First-principles data

hybrid DFT (HSE06) predicts that monoclinic ZnSnPSb(010) surface in Cc (12.7 Å thick) has a calculated smallest valence-to-conduction band gap at the same k-point of 1.339 eV. DFT (PBEsol) gives monoclinic SnGe5(010) surface in P21/m (6.2 Å film with H-terminated surfaces) a calculated smallest valence-to-conduction band gap at the same k-point of 1.415 eV. HSE06+D3(BJ) predicts that a 2D sheet of orthorhombic In2S3 in Pbam (1-layer-thick film) has a calculated smallest valence-to-conduction band gap at the same k-point of 2.968 eV and a harmonic mean of the directional hole effective masses of 0.630 m_0. When bulk In2S3 (β, I41/amd) is measured, the smallest direct gap is 2.03 eV (300 K, optical). hybrid DFT (HSE06) gives rhombohedral ordered In0.75Ga0.25Te(11-20) surface in R-3m (4.3 Å thick) a calculated smallest valence-to-conduction band gap at the same k-point of 1.069 eV. MS2 predicts that orthorhombic Bi2O2S in Pnnm has a calculated smallest valence-to-conduction band gap at the same k-point of 1.422 eV. hybrid DFT (HSE06) predicts that monoclinic Rb5H3Cl2(010) surface in C2/m (4.3 Å thick) (remark: doubtful: the cells may differ in a second way, such as a distortion that only some of them made, so their differences needn't come from the stated change) has a calculated smallest valence-to-conduction band gap at the same k-point of 3.743 eV. DFT (r2SCAN) gives rhombohedral BaHfS3 in R-3c a calculated smallest valence-to-conduction band gap at the same k-point of 1.513 eV. HSE12 predicts that rhombohedral ordered InP0.75As0.25 in R3m has a calculated smallest valence-to-conduction band gap at the same k-point of 1.260 eV. hybrid DFT (HSE06) predicts that a (010) film of GaAl2N3 (about 14 Å thick ({110} on the underlying cubic axes)) has a calculated smallest valence-to-conduction band gap at the same k-point of 3.752 eV. DFT (r2SCAN) predicts that monoclinic Ba2Y2O5 in C2/m has a calculated smallest valence-to-conduction band gap at the same k-point of 3.503 eV. DFT-LDA gives monoclinic ordered InSe0.75S0.25 in P2/m a calculated smallest valence-to-conduction band gap at the same k-point of 0.400 eV. DFT (PBEsol) predicts that tetragonal Ba4SnF10(101) surface in I4/m (10.3 Å thick) has a calculated smallest valence-to-conduction band gap at the same k-point of 4.277 eV. DFT (PBEsol) predicts that tetragonal HgTlCl(100) surface in P4/nmm (10.9 Å thick) has a calculated smallest valence-to-conduction band gap at the same k-point of 1.459 eV. hybrid DFT (HSE06) predicts that a (100) film of MgBiS2Br (about 13 Å thick (on the ordered crystal's own axes), with In for the outermost Bi) has a calculated smallest valence-to-conduction band gap at the same k-point of 2.780 eV. DFT (r2SCAN) predicts that triclinic Li5CuO4 in P-1 has a calculated smallest valence-to-conduction band gap at the same k-point of 1.441 eV. HISS predicts that tetragonal NaAlSe2(100) surface in I4/mcm (15.1 Å thick) has a calculated smallest valence-to-conduction band gap at the same k-point of 3.752 eV. HISS gives rhombohedral ordered In0.5Ga0.5O(11-20) surface in R-3m (6.0 Å thick) a calculated smallest valence-to-conduction band gap at the same k-point of 0.353 eV. sX-LDA gives a 2D sheet of trigonal Pd3V2S8 in P-3m1 (3-layer-thick film) a calculated smallest valence-to-conduction band gap at the same k-point of 2.064 eV. HISS gives a sheet of ScBr2I in C2/m (2 layers) a calculated smallest valence-to-conduction band gap at the same k-point of 4.363 eV. rVV10 gives a 2D sheet of orthorhombic Tl2O2ClBr in Pmm2 (1-layer-thick film) a calculated smallest valence-to-conduction band gap at the same k-point of 0.914 eV. DFT (PBEsol) gives tetragonal AcZn2VN4(100) surface in I-42m (10.7 Å thick) a calculated smallest valence-to-conduction band gap at the same k-point of 0.767 eV. TM predicts that Hf3TiS3Se5 in Pm has a calculated smallest valence-to-conduction band gap at the same k-point of 0.409 eV. DFT-LDA predicts that monoclinic MgSnZn2O4(010) surface in Cm (6.7 Å thick) has a calculated smallest valence-to-conduction band gap at the same k-point of 2.225 eV. hybrid DFT (HSE06) predicts that α-Na2UO4(100) surface (14.2 Å thick) has a calculated smallest valence-to-conduction band gap at the same k-point of 3.603 eV. HSE12 gives monoclinic MgZnSi2O6(001) surface in C2/c (9.9 Å thick) a calculated smallest valence-to-conduction band gap at the same k-point of 4.884 eV. hybrid DFT (HSE06) predicts that rhombohedral Be2Zn3Se5(11-20) surface in R3m (7.7 Å thick) has a calculated smallest valence-to-conduction band gap at the same k-point of 3.344 eV. GLLB-SC predicts that a 2D sheet of monoclinic HfPtS3Se in Pm (2-layer-thick film) has a calculated smallest valence-to-conduction band gap at the same k-point of 1.502 eV. r2SCAN+D4 predicts that cubic Cs2CeCl6(111) surface in Fm-3m (18.3 Å thick) has a calculated smallest valence-to-conduction band gap at the same k-point of 2.028 eV. hybrid DFT (HSE06) predicts that rhombohedral CaHgBr2(11-20) surface in R-3m (6.2 Å thick) has a calculated smallest valence-to-conduction band gap at the same k-point of 3.636 eV. HSE06+D3 gives a 2D sheet of rhombohedral ZrSHCl in R3m (1-layer-thick film) a calculated smallest valence-to-conduction band gap at the same k-point of 3.136 eV and a harmonic mean of the directional hole effective masses of 0.567 m_0. HSE06+D3 predicts that a 2D sheet of monoclinic ZrPt2Se5Te in Cm (1-layer-thick film) has a calculated smallest valence-to-conduction band gap at the same k-point of 1.500 eV. hybrid DFT (HSE06) gives trigonal LaAuAsH(11-20) surface in P3m1 (10.8 Å thick) a calculated smallest valence-to-conduction band gap at the same k-point of 0.953 eV.